Simulation summary

When a sheet of MoSe2 (+3% biaxial strain in its plane) is calculated with Stillinger-Weber (force field), the energy relative to the unstrained cell is 22.45 meV/atom and the mean in-plane stress, positive in tension is 3.547 N/m.
When ordered Hf$_{0.25}$Zr$_{0.25}$Ti$_{0.5}$O$_{2}$ [C222] ((100) plane strained biaxially by -2%) is calculated with GGA-PBE, the energy relative to the unstrained cell is 6.658 meV/atom and the mean in-plane stress, positive in tension is -3.935 GPa.